First-principles data

Q: What does r2SCAN give for Mn on Ge's site in diamond-cubic Ge in Fd-3m (in its lowest form at each charge)?
A: The lowest of the three principal elastic dipole components, charge -1, Fermi level pinned to the VBM (positive = lattice dilation) is -2.3 eV, the intermediate principal value of the force dipole tensor (elastic dipole, positive for dilation of the crystal) in the -1 charge state, E$_F$ at the valence band top is 3.7 eV and the largest principal value of the elastic dipole tensor in charge state -1 with the Fermi level at the VBM (positive for lattice expansion) is 3.7 eV.

Task: estimate the rev-vdW-DF2//r2SCAN+rVV10 result for the etch step (*Si)3Si• + CH2F2(g) → (*Si)3SiF + CH2F(g) (the dangling bond taking F from CH2F2) on Si(111) covered by 1 ML F (one per top Si atom) (1.15 nm² cell) (remark: not checked against measurements).
Answer: reactant adsorption energy before reaction (negative means binding) -0.22 eV, ΔE (separated reactants → separated products) -0.42 eV, ΔE$_{rxn}$ (separated reactants → adsorbed products, before desorption) -0.57 eV and energy to desorb the gaseous product 0.15 eV

Q: What does r2SCAN+rVV10 give for the Al_Hf–V_O complex at the head-to-tail 90° (011) domain wall in orthorhombic Pca21 Hf$_{0.5}$Zr$_{0.5}$O$_2$ (a twin that exchanges b and c, by the operation (a,c,b), cations ordered in planes that alternate along a, charge +1, defect at (0, 0, 0) and (0.25, -0.25, -0.25) of the non-polar parent's cell, 3-fold O site, one defect per 75 Å² of wall) (remark: not checked against measurements; the periodic cell distorts the wall's potential step; the wall slides freely from some places; uncorrected for its images' field, which can attract the wall)?
A: The domain-wall binding energy of the defect (positive = bound) is 0.777 eV.

Task: estimate the LAK on r2SCAN geometries result for a Ga atom (bonded to 4 O at 1.80 to 1.89 Å) in amorphous InGaZnO4 (cooled at 3 K/ps) (defect-free, quenched sample 1) (remark: such values missed their lab check; a learned potential made the glass).
Answer: ⁷¹Ga quadrupolar coupling constant C_Q -26.0 MHz

Q: What does optB86b-vdW on r2SCAN geometries give for vacancy-mediated Ni diffusion in tetragonal MoSi$_2$ in I4/mmm, #139 (on Si's site, paired with a vacancy of Si) (remark: the same calculation in r2SCAN missed its lab check; may not be converged with the cell's size)?
A: The Q at fixed vacancy concentration is 0.75 eV.

Task: estimate the LAK + Boltzmann transport with a constant mean free path result for Nb$_4$AlC$_3$ MAX phase (r2SCAN structure) (remark: the same calculation in r2SCAN missed its lab check; so anisotropic that a polycrystal's value can lie far from the mean).
Answer: Hall carrier density at 295 K from the absolute value of the average Hall coefficient 0.688 ×10²² cm⁻³ and μ$_H$(295 K) per nm of mean free path 4.12 cm² V⁻¹ s⁻¹

Q: What does r2SCAN give for the point defect $\mathrm{H_{i}}$ in monoclinic ordered Hf$_{0.5}$Zr$_{0.5}$O$_2$ in Pc, #7 (polar orthorhombic phase, Hf and Zr in alternate (001) planes, charge -1) (remark: such values missed their lab check)?
A: The initial-state ΔBE(O 1s) vs. defect-free crystal (single atom at r = 4.2 Å from defect center) is -0.24 eV and the initial-state ΔBE(O 1s) vs. defect-free crystal (single atom at r = 4.8 Å from defect center) is -0.23 eV.

Task: estimate the HSE06-D3(BJ)//r2SCAN+rVV10 result for the etch step (*C)3SiH + HCl(g) → (*C)2SiHCl + *CH (HCl breaking the Si-C back bond) on 4H-SiC(0001), with one H on each top Si atom (0.98 nm² cell) (remark: not checked against measurements; on the hexagonally stacked one of this polytype's two terraces).
Answer: E$_{ads}$ of the reactant (negative if bound) -0.16 eV and reaction energy from separated reactants to product 1.00 eV